First-principles data

According to SG4, BaNiZn in P-6m2 (remark: without LO-TO splitting) has a top zone-centre optical mode of 188 cm^-1.
According to r2SCAN meta-GGA, SiSn in P63mc (remark: without LO-TO splitting) has a top zone-centre optical mode of 353 cm^-1.
At the PET-MAD-S 1.6 (machine-learned potential) level, TaRhPdAg in Pmmm (remark: without LO-TO splitting) shows a top zone-centre optical mode of 217 cm^-1.
According to PET-MAD-S 1.6 (machine-learned potential), Pb<sub>2</sub>MgSnS<sub>4</sub> in Pmm2 (remark: without LO-TO splitting) has a top zone-centre optical mode of 252 cm^-1.
According to MACE-MPA-0 (machine-learned potential), Ru<sub>3</sub>Pd<sub>3</sub>Ge<sub>2</sub>Si in Amm2 (remark: doubtful: it relaxed to a cell whose proportions differ from the given one's by over 8%; without LO-TO splitting) has a top zone-centre optical mode of 371 cm^-1.
According to GGA-PBEsol, TaNi in P4/mmm (on the lattice of TaPt) (remark: without LO-TO splitting) has a top zone-centre optical mode of 139 cm^-1.
At the GGA-PBEsol level, FrGaO<sub>2</sub> in I-42d (-3.6% biaxial strain in the (001) plane, other dimensions held) (remark: without LO-TO splitting) shows a top zone-centre optical mode of 840 cm^-1.
At the r2SCAN meta-GGA level, ordered MgS<sub>0.25</sub>Te<sub>0.75</sub> in Cm (+2% biaxial strain in the (001) plane) (remark: without LO-TO splitting) shows a top zone-centre optical mode of 314 cm^-1.